Calculated properties

At the r2SCAN+rVV10 level, Cd on Ge's site in Ge4Se3S [P-1] (an ordered alloy, on the 2i site with 1 S + 2 Se neighbours at a mean 2.53 Å) (remark: this charge state isn't settled) shows a Bader charge of the Cd atom (defect charge -2) of 0.49 e. According to r2SCAN+rVV10, a top Cd atom (originally bonded to 7 F) carrying 2 Cl (the surface has 2 F fewer) on (111) CdF$_{2}$ (1.50 nm² surface cell) has a Bader charge of the Cd atom of 1.43 e, a total Bader charge of the ligands of -1.20 e, an outward displacement of the Cd atom of 0.04 Å, a length of the Cd atom's shortest bond to the surface of 2.30 Å and a number of the Cd atom's remaining bonds to the surface of 5.